Calculated properties

* gaseous WCp(NO)⁻, quartet, anion of: (cyclopentadienyl)(nitrosyl)tungsten: ωB97X-D3(BJ) zero-point energy 2.462 eV
* gaseous B(allyl)Cl2⁻, doublet, anion of: (allyl)dichloroborane: ωB97X-D3(BJ) zero-point energy 2.027 eV
* gaseous AlMe2(hfac), name: (hexafluoroacetylacetonato)dimethylaluminium: ωB97X-D3(BJ) zero-point energy 3.827 eV
* gaseous Ni(C2Me2)(CO)3⁻, doublet, in loosely held pieces, anion of: (2-butyne)tricarbonylnickel: ωB97X-D3(BJ) zero-point energy 2.951 eV
* gaseous Ga(EtCp)Me2, name: (ethylcyclopentadienyl)dimethylgallium: ωB97X-D3(BJ) zero-point energy 5.792 eV
* gaseous PhNO2⁻, doublet, anion of: nitrobenzene: ωB97X-D3(BJ) zero-point energy 2.759 eV
* gaseous SO2I2, name: diiododioxosulfur: ωB97X-D3(BJ) zero-point energy 0.298 eV, lowest harmonic wavenumber 93 cm-1, highest harmonic wavenumber 1443 cm-1
* gaseous MoCl2Br, name: bromodichloromolybdenum: ωB97X-D3(BJ) zero-point energy 0.088 eV
* gaseous InMe(OH)2⁻, doublet, anion of: dihydroxo(methyl)indium: ωB97X-D3(BJ) zero-point energy 1.612 eV
* gaseous IrCp(CO), name: carbonyl(cyclopentadienyl)iridium: ωB97X-D3(BJ) (remark: a ground state's spin is unsure) zero-point energy 2.525 eV
* gaseous GaMe2(CH2tBu)⁻, doublet, anion of: dimethyl(neopentyl)gallium: ωB97X-D3(BJ) (remark: the ion is at best metastable) zero-point energy 5.954 eV
* gaseous NiH(dmap), name: (1-dimethylamino-2-propoxo)hydridonickel: ωB97X-D3(BJ) zero-point energy 4.901 eV
* gaseous GeMe(OMe), name: methoxo(methyl)germanium: ωB97X-D3(BJ) zero-point energy 2.114 eV
* gaseous Mo(OH)4, name: tetrahydroxomolybdenum: ωB97X-D3(BJ) zero-point energy 1.450 eV
* gaseous Sn(NEtMe), name: (ethylmethylamido)tin: ωB97X-D3(BJ) zero-point energy 3.008 eV
* gaseous ZnCl2(NH3), name: amminedichlorozinc: ωB97X-D3(BJ) zero-point energy 1.108 eV, lowest harmonic wavenumber 19 cm-1, highest harmonic wavenumber 3618 cm-1
* gaseous Al(O2CH)⁺, doublet, cation of: (formato)aluminium: ωB97X-D3(BJ) zero-point energy 0.665 eV, lowest harmonic wavenumber 337 cm-1, highest harmonic wavenumber 3180 cm-1
* gaseous AlOCl⁺, doublet, cation of: chlorooxoaluminium: ωB97X-D3(BJ) zero-point energy 0.113 eV
* gaseous RuHF2⁺, triplet, cation of: difluorohydridoruthenium: ωB97X-D3(BJ) zero-point energy 0.314 eV
* gaseous SeH(SiMe3)⁺, doublet, cation of: hydrido(trimethylsilyl)selenium: ωB97X-D3(BJ) zero-point energy 3.249 eV
* gaseous TeI⁺, triplet, cation of: tellurium monoiodide: ωB97X-D3(BJ) zero-point energy 0.017 eV, harmonic wavenumber 280 cm-1
* gaseous BrO2, name: bromine dioxide: ωB97X-D3(BJ) zero-point energy 0.138 eV
* gaseous MoSCl4, name: tetrachlorosulfidomolybdenum: ωB97X-D3(BJ) zero-point energy 0.207 eV, lowest harmonic wavenumber 64 cm-1, highest harmonic wavenumber 662 cm-1
* gaseous NbF, name: niobium monofluoride: ωB97X-D3(BJ) zero-point energy 0.040 eV, harmonic wavenumber 648 cm-1
* gaseous TaOCl, name: chlorooxotantalum: ωB97X-D3(BJ) (remark: a ground state's spin is unsure; lacks the spin-orbit correction) zero-point energy 0.100 eV
* gaseous BeCl2⁻, doublet, anion of: beryllium dichloride: ωB97X-D3(BJ) zero-point energy 0.087 eV
* gaseous GeH4, name: germane: ωB97X-D3(BJ) zero-point energy 0.819 eV, lowest harmonic wavenumber 844 cm-1, highest harmonic wavenumber 2203 cm-1
* gaseous Co(CO)2⁻, singlet, anion of: dicarbonylcobalt: ωB97X-D3(BJ) (remark: a ground state's spin is unsure) zero-point energy 0.400 eV, lowest harmonic wavenumber 53 cm-1, highest harmonic wavenumber 1951 cm-1
* gaseous TaFCl3⁺, singlet, cation of: trichlorofluorotantalum: ωB97X-D3(BJ) zero-point energy 0.182 eV, lowest harmonic wavenumber 122 cm-1, highest harmonic wavenumber 772 cm-1
* gaseous TaO2(OH)⁺, doublet, cation of: hydroxodioxotantalum: ωB97X-D3(BJ) zero-point energy 0.496 eV, lowest harmonic wavenumber 187 cm-1, highest harmonic wavenumber 3852 cm-1
* gaseous Sc(NH2)3⁻, doublet, anion of: triamidoscandium: ωB97X-D3(BJ) (remark: the ion is at best metastable) zero-point energy 1.917 eV
* gaseous Fe(allyl)2⁻, quartet, anion of: bis(allyl)iron: ωB97X-D3(BJ) (remark: a ground state's spin is unsure) zero-point energy 3.691 eV